r2SCAN+U shifted to the HSE06 gap predicts that CdFeNpO₆ (P4₂nm) has an ordinary refractive index at 589 nm of 2.58 and a refractive index along the c axis at 589 nm of 2.63.
r2SCAN+rVV10 shifted to the HSE06 gap predicts that C₇H₄BrN (P2₁/c) has a refractive index at 589 nm in a direction 12° from the a axis of 1.64, a refractive index at 589 nm for light polarized along b of 1.93 and a refractive index (589 nm, 17° from c) of 2.10.
r2SCAN+rVV10 shifted to the HSE06 gap gives C₉H₉BrO₃ (P2₁) a refractive index at 589 nm for light polarized along b of 1.72, a refractive index (589 nm, 37° from c) of 1.75 and a refractive index at 589 nm in a direction 48° from the a axis of 1.81.
r2SCAN+rVV10 shifted to the HSE06 gap predicts that Eu₂SeAt₂ (R3̄m) has an ordinary refractive index at 589 nm of 2.44 and a refractive index along the c axis at 589 nm of 2.58.
r2SCAN+U+rVV10 shifted to the HSE06 gap predicts that Bi2FeO(SeO3)2Cl3 (P21/m) has a refractive index (589 nm, 49° from c) of 2.24, a refractive index at 589 nm for light polarized along b of 2.29 and a refractive index at 589 nm in a direction 32° from the a axis of 2.31.
r2SCAN+rVV10 shifted to the HSE06 gap predicts that Sr₂CaP₂ (Ibam) has a refractive index n along [100] at λ = 589 nm of 3.04, a refractive index at 589 nm for light polarized along b of 3.05 and a refractive index along the c axis at 589 nm of 3.14.
r2SCAN+rVV10 shifted to the HSE06 gap predicts that LiBeGaCl₄ (P2₁/m) has a refractive index at 589 nm in a direction 6° from the a axis of 1.88, a refractive index at 589 nm for light polarized along b of 1.90 and a principal refractive index at 589 nm (axis nearly normal to the ab plane) of 1.94.
r2SCAN+rVV10 shifted to the HSE06 gap gives C₁₃H₁₈N₂OS (Cc) a refractive index at 589 nm in a direction 22° from the a axis of 1.71, a refractive index at 589 nm for light polarized along b of 1.83 and a refractive index (589 nm, 43° from c) of 1.93.
r2SCAN shifted to the HSE06 gap gives K5Eu2Si4O13F (P21/m) a refractive index (589 nm, 26° from c) of 1.57, a refractive index at 589 nm in a direction 24° from the a axis of 1.61 and a refractive index at 589 nm for light polarized along b of 1.62.
r2SCAN shifted to the HSE06 gap predicts that CuScOSe (P4/nmm) has an ordinary refractive index at 589 nm of 3.18 and a refractive index along the c axis at 589 nm of 3.08.
r2SCAN shifted to the HSE06 gap + spin-orbit coupling predicts that Ag₅BiTe₄ (Pmmn) has a refractive index n along [100] at λ = 589 nm of 4.74, a refractive index at 589 nm for light polarized along b of 3.84 and a refractive index along the c axis at 589 nm of 4.12.
r2SCAN shifted to the HSE06 gap + spin-orbit coupling gives Cs₂RbBiCl₆ (P2₁/c) a refractive index at 589 nm in a direction 23° from the a axis of 1.81, a refractive index (589 nm, 11° from c) of 1.82 and a refractive index at 589 nm for light polarized along b of 1.82.
r2SCAN+rVV10 shifted to the HSE06 gap predicts that Cd4TeSe3 (Pmm2) has a refractive index n along [100] at λ = 589 nm of 2.73, a refractive index at 589 nm for light polarized along b of 2.76 and a refractive index along the c axis at 589 nm of 2.76.
r2SCAN+rVV10 shifted to the HSE06 gap predicts that C14H10CuN6O4 (Cc) has a refractive index at 589 nm in a direction 15° from the a axis of 1.66, a refractive index at 589 nm for light polarized along b of 1.68 and a refractive index (589 nm, 34° from c) of 1.77.
r2SCAN shifted to the HSE06 gap predicts that TlPdF₆ (P1̄) has a n(589 nm) at 17° from the b axis of 1.86, a refractive index at 589 nm in a direction 38° from the a axis of 1.89 and a refractive index (589 nm, 24° from c) of 2.06.
r2SCAN+rVV10 shifted to the HSE06 gap gives C4H6N4O (P21/c) a refractive index (589 nm, 22° from c) of 1.52, a refractive index at 589 nm in a direction 45° from the a axis of 1.96 and a refractive index at 589 nm for light polarized along b of 2.11.